Calculated properties

1. C18F12 (C2/c): DFT (LDA) computed energy band gap 2.34 eV
2. lead niobium sulfide (PbNb6S16) (Amm2): DFT-HSE06 computed energy band gap 0.00 eV
3. tin tantalum oxide (SnTaO3) (C2), -0.8% (100) biaxial strain: DFT-PBEsol (remark: doubtful: the gap is so narrow that the bands may be crossed or inverted) computed energy band gap 0.03 eV
4. titanium tantalum nickel silicide (TiTa2NiSi4) (Pm): DFT-HSE06 computed energy band gap 0.00 eV